First-principles data

TlYb [Pm-3m, cubic]
functional: PBEsol with the coupling to phonons
Sommerfeld coefficient γ: 4.21 mJ/(mol K²)

ReTcZn [P-3m1, trigonal]
functional: PBEsol with the coupling to phonons
Sommerfeld coefficient γ: 6.67 mJ/(mol K²)

B2ReTa2 [P4/mbm, tetragonal]
functional: PBEsol with the coupling to phonons
Sommerfeld coefficient γ: 5.55 mJ/(mol K²)

B2NbZr [Amm2, orthorhombic]
functional: PBEsol with the coupling to phonons
Sommerfeld coefficient γ: 4.41 mJ/(mol K²)

AsBaBiPt [Cmcm, orthorhombic]
functional: PBEsol with the coupling to phonons
Sommerfeld coefficient γ: 5.40 mJ/(mol K²)

H2NaPd3 [Cmmm, orthorhombic]
functional: PBEsol with the coupling to phonons
Sommerfeld coefficient γ: 4.23 mJ/(mol K²)

CuH3Na [Pm-3m, cubic]
functional: PBEsol with the coupling to phonons
Sommerfeld coefficient γ: 1.90 mJ/(mol K²)

SrZn2 [P6/mmm, hexagonal]
functional: PBEsol with the coupling to phonons
Sommerfeld coefficient γ: 7.97 mJ/(mol K²)

CHf3N3Sc [Pm-3m, cubic]
functional: PBEsol with the coupling to phonons
Sommerfeld coefficient γ: 5.71 mJ/(mol K²)

AgSTe [P2_13, cubic]
functional: PBEsol with the coupling to phonons
Sommerfeld coefficient γ: 8.17 mJ/(mol K²)

CaP4Zr3 [R-3m, rhombohedral]
functional: PBEsol with the coupling to phonons
Sommerfeld coefficient γ: 7.41 mJ/(mol K²)

AcBiSb2Th2 [P-3m1, trigonal]
functional: PBEsol with the coupling to phonons
Sommerfeld coefficient γ: 10.88 mJ/(mol K²)